First-principles data

optB86b-vdW gives Sr2NiAu (P63/mmc) (remark: doubtful: it includes the strain energy of another functional's geometry) a formation energy of -0.35 eV/atom.

SCAN+rVV10 predicts that InCrO2 (C2/m) (remark: doubtful: it includes the strain energy of another functional's geometry) has a formation energy of -1.98 eV/atom.

r²SCAN predicts that LiAgAl$_2$Se$_4$ (I-42m, No. 121) has a formation energy of -0.97 eV/atom.

r²SCAN predicts that Ba$_3$Ga$_2$Ge$_2$ (Immm, No. 71) has a formation energy of -0.68 eV/atom.

BEEF-vdW gives Mo5Ni2 (C2/m) (remark: doubtful: it includes the strain energy of another functional's geometry) a formation energy of 0.20 eV/atom.

AM05 predicts that Rb$_2$CoF$_4$ (I4/mmm, No. 139) (FM) (remark: doubtful: it includes the strain energy of another functional's geometry) has a formation energy of -2.45 eV/atom.

TPSS gives Mg$_4$CdTe$_5$ (P3m1, No. 156) (remark: doubtful: it includes the strain energy of another functional's geometry) a formation energy of -0.82 eV/atom.

HSE06 predicts that Y$_3$GaO$_6$ (R3, No. 146) (remark: doubtful: it includes the strain energy of another functional's geometry) has a formation energy of -3.19 eV/atom.

r²SCAN predicts that La2NiAl4Si2 (I4/mmm) has a formation energy of -0.62 eV/atom.

r²SCAN gives Hf$_4$CN$_3$ (Cmmm, No. 65) (remark: doubtful) a formation energy of -1.84 eV/atom.

HSE06 gives C$_5$FeTe$_5$ (C2/c, No. 15) (remark: doubtful: it includes the strain energy of another functional's geometry) a formation energy of 1.54 eV/atom.

RPA@r2SCAN predicts that PdAgZnGa (F-43m, No. 216) has a formation energy of -0.30 eV/atom.

PBEsol+D3(BJ) predicts that wurtzite-derived Mg$_2$SbN$_3$ has a formation energy of -0.65 eV/atom.

PET-OMat-S (machine-learned potential) predicts that TaMoCo5Pt (C2) has a formation energy of -0.22 eV/atom.

r²SCAN predicts that SrPdP$_2$O$_6$ (R3, No. 146) has a formation energy of -2.07 eV/atom.

HSE06 gives CsMg3ZnSbAs2 (Pmm2) a formation energy of -0.61 eV/atom.

SCAN+rVV10 predicts that Sr$_2$NbO$_4$ (I4/mmm, No. 139) has a formation energy of -3.15 eV/atom.

MS1 gives Cd$_2$GeSe$_4$ (Aem2, No. 39) (remark: doubtful: it includes the strain energy of another functional's geometry) a formation energy of -0.39 eV/atom.

BEEF-vdW gives Rh$_4$Ni (R-3m, No. 166) (remark: doubtful: it includes the strain energy of another functional's geometry) a formation energy of 0.06 eV/atom.

GGA-PBEsol predicts that NdPd2Ge2 (I4/mmm) has a formation energy of -0.81 eV/atom.

PET-OMat-S (machine-learned potential) gives Ge$_2$Si$_7$C (R3m, No. 160) a formation energy of 0.20 eV/atom.

SevenNet-0 (machine-learned potential) gives Sn$_3$HfSSe$_7$ (Cm, No. 8) (remark: doubtful: it includes the strain energy of another functional's geometry) a formation energy of -0.62 eV/atom.

GGA-PBEsol gives Mn$_2$Ag$_3$ (I4/mmm, No. 139) (remark: not the ground state) a formation energy of 0.31 eV/atom.

r²SCAN predicts that Fe$_5$CoGa$_2$ (Pbam, No. 55) has a formation energy of -0.15 eV/atom.